Simulation summary

Task: estimate the HSE06 result for a Si dangling bond (backed by three Si, a centre of the Pb family) near the interface of SiO2/Si(110) (0.9 Å into the Si from interface 1, total charge 0, reaction: Si• + H2 → Si-H + H) (remark: one path at one site in one model; the released atom ends up bonded, not free; this method missed its lab check).
Answer: ΔE_IS vs. DB⁰ + H2(g) 0.30 eV, TS energy referenced to the separated reactants, neutral dangling bond and gas-phase H2 1.28 eV, final-state energy relative to the isolated neutral dangling bond and gas-phase H2 0.40 eV and ΔE_rxn (separated reactants → separated products) 1.09 eV

Q: What does HSE06 give for a C dangling bond (backed by three Si, a C adatom on the hollow site) near the interface of SiO2 on the polar faces of 4H-SiC (model 4) (0.5 Å into the amorphous SiO2 from interface 1, the Si face, (0001), of 4H-SiC against SiO2, total charge 0, reaction: C• + H2 → C-H + H) (remark: one path at one site in one model; the released atom ends up bonded, not free; this method missed its lab check)?
A: The ΔE_IS vs. DB⁰ + H2(g) is 0.11 eV, the TS energy referenced to the separated reactants, neutral dangling bond and gas-phase H2 is 0.52 eV, the final-state energy relative to the isolated neutral dangling bond and gas-phase H2 is -2.21 eV and the ΔE_rxn (separated reactants → separated products) is -0.12 eV.